{"formula": "LaScIn", "sg": "P4/nmm", "xc": "r²SCAN", "Sc–In nearest-neighbor distance [angstrom]": 3.05, "La–In nearest-neighbor distance [angstrom]": 3.43}
{"formula": "C5H8N2O3", "sg": "P21", "xc": "r2SCAN+rVV10", "H–O nearest-neighbor distance [angstrom]": 0.98, "H–N nearest-neighbor distance [angstrom]": 1.02, "C–H nearest-neighbor distance [angstrom]": 1.09, "C–O nearest-neighbor distance [angstrom]": 1.24}
{"formula": "monoclinic Sr2PdRhO6", "sg": "C2/m, #12", "xc": "r²SCAN", "Rh–O nearest-neighbor distance [angstrom]": 1.97, "Pd–O nearest-neighbor distance [angstrom]": 2.04, "Sr–O nearest-neighbor distance [angstrom]": 2.40}
{"formula": "cubic NaHoPd6O8", "sg": "Pm-3, #200", "xc": "r²SCAN", "Pd–O nearest-neighbor distance [angstrom]": 2.03, "Ho–O nearest-neighbor distance [angstrom]": 2.39, "Na–O nearest-neighbor distance [angstrom]": 2.59}
{"formula": "trigonal KTmCdBr6", "sg": "P-31c, #163", "xc": "r2SCAN+rVV10", "Tm–Br nearest-neighbor distance [angstrom]": 2.75, "Cd–Br nearest-neighbor distance [angstrom]": 2.78, "K–Br nearest-neighbor distance [angstrom]": 3.22}
{"formula": "trigonal NaLiHfF6", "sg": "P-31c, #163", "xc": "r²SCAN", "Hf–F nearest-neighbor distance [angstrom]": 2.00, "Li–F nearest-neighbor distance [angstrom]": 2.03, "Na–F nearest-neighbor distance [angstrom]": 2.32}
{"formula": "monoclinic Ti4PSe5", "sg": "C2/m, #12", "xc": "r²SCAN", "Ti–P nearest-neighbor distance [angstrom]": 2.42, "Ti–Se nearest-neighbor distance [angstrom]": 2.53}
{"formula": "hexagonal Rb6ScSe4", "sg": "P6_3mc, #186", "xc": "r2SCAN+rVV10", "Sc–Se nearest-neighbor distance [angstrom]": 2.57, "Rb–Se nearest-neighbor distance [angstrom]": 3.48}
{"formula": "cubic Li2YIn", "sg": "Fm-3m, #225", "xc": "r²SCAN", "Li–In nearest-neighbor distance [angstrom]": 2.96, "Li–Y nearest-neighbor distance [angstrom]": 2.96}
{"formula": "rhombohedral Sc2Ni17", "sg": "R-3m, #166", "xc": "r²SCAN", "smallest nickel–nickel separation d_min [angstrom]": 2.33, "Sc–Ni nearest-neighbor distance [angstrom]": 2.83}
{"formula": "hexagonal Nb3CoAl3Ge2", "sg": "P-62m, #189", "xc": "r²SCAN", "Co–Al nearest-neighbor distance [angstrom]": 2.40, "Al–Ge nearest-neighbor distance [angstrom]": 2.57, "Nb–Co nearest-neighbor distance [angstrom]": 2.64}
{"formula": "orthorhombic K2Zn5P4", "sg": "Cmcm, #63", "xc": "r²SCAN", "Zn–P nearest-neighbor distance [angstrom]": 2.36, "K–P nearest-neighbor distance [angstrom]": 3.26}
{"formula": "orthorhombic Sc6MnCo2", "sg": "Immm, #71", "xc": "r²SCAN", "smallest cobalt–cobalt separation d_min [angstrom]": 2.20, "Sc–Co nearest-neighbor distance [angstrom]": 2.50, "Mn–Co nearest-neighbor distance [angstrom]": 2.81, "Sc–Mn nearest-neighbor distance [angstrom]": 2.86}
{"formula": "monoclinic RbNiPdF6", "sg": "C2, #5", "xc": "r2SCAN+U", "Ni–F nearest-neighbor distance [angstrom]": 1.96, "Pd–F nearest-neighbor distance [angstrom]": 1.97, "Rb–F nearest-neighbor distance [angstrom]": 2.76}
{"formula": "monoclinic K2PbVCl8", "sg": "P2/m, #10", "xc": "r2SCAN+U+rVV10", "V–Cl nearest-neighbor distance [angstrom]": 2.28, "Pb–Cl nearest-neighbor distance [angstrom]": 2.76, "K–Cl nearest-neighbor distance [angstrom]": 2.96}
{"formula": "monoclinic Na3OsN2", "sg": "P2_1/c, #14", "xc": "r²SCAN", "Os–N nearest-neighbor distance [angstrom]": 1.76, "Na–N nearest-neighbor distance [angstrom]": 2.42}